Computed values

Crystal, Symmetry, Functional, Result
CaSb2S4, C2, r²SCAN+rVV10 shifted to the HSE06 gap, refractive index along the b axis at 589 nm 2.81; refractive index for 589 nm light polarised at an angle of 5° to the a-axis 3.16; refractive index at 589 nm for light polarized nearly perpendicular to the ab plane 3.18
lanthanum manganese zinc carbide La2MnZnC, P4/mmm, r2SCAN, "bare plasma frequency ωpl 2.54 eV; square root of the mean-square Fermi velocity 2.71 ×10⁵ m/s; figure of merit ρ0λ 22.6 ×10⁻¹⁶ Ω m²; ħω_p,min 1.89 eV; largest principal plasma frequency 2.80 eV; electrical resistivity times electron mean free path (ρ·λ) for transport along the best axis 18.9 ×10⁻¹⁶ Ω m²"
TiInBi intermetallic, Ima2, r2SCAN, absolute value of the nuclear quadrupole coupling constant of indium 542 MHz; highest pure quadrupole resonance frequency of indium 89.5 MHz; electric field gradient Vzz at Bi -44.5 ×10²¹ V/m²; quadrupole asymmetry parameter for bismuth 0.18; absolute value of the nuclear quadrupole coupling constant of bismuth 454 MHz; highest pure quadrupole resonance frequency of bismuth 75.4 MHz
lanthanum nickel fluoride LaNiF5, C2/c, r²SCAN+U, C46 -11.4 GPa
HfZrZn3, Cmcm, r2SCAN, bulk resistivity times mean free path along the axis where the product is largest 32.1 ×10⁻¹⁶ Ω m²
Mg3Cu8In intermetallic, P3m1, r2SCAN, optical absorption per unit volume of a small spherical particle in water between 400 and 700 nm 19 μm²/μm³; optical absorption per unit volume of a small spherical particle in water between 700 and 1350 nm 2.2 μm²/μm³
C6H12Br2N4NiO2, P2_1/c, r²SCAN+rVV10, mh* along b 12 mₑ
Y6NiPt, Pmc21, r2SCAN, partial DOS of Y 4d states at EF per eV and Y atom 0.93; partial DOS of Ni 3d states at EF per eV and Ni atom 0.28; partial DOS of Pt 5d states at EF per eV and Pt atom 0.11
hafnium cobalt boride HfCo3B2, P6/mmm, r2SCAN, "ε″ (interband, 0.5 eV) 62; ε″ (interband, 0.75 eV) 36; ε″ (interband, 1 eV) 30; ε″ (interband, 1.25 eV) 22; ε″ (interband, 1.5 eV) 26; ε″ (interband, 2 eV) 22"
rubidium potassium ytterbium phosphide RbKYb2P2, P4mm, r²SCAN+rVV10, in-plane (ab) hole effective mass 43 mₑ
Cs3NbTe2S2, Fmm2, r²SCAN+rVV10, C11 19.1 GPa; C12 15.8 GPa; C13 9.8 GPa; C22 24.9 GPa; C23 4.0 GPa; C33 26.6 GPa
cadmium manganese chloride CdMn2Cl6, C2/m, HSE06, calculated energy gap 4.7 eV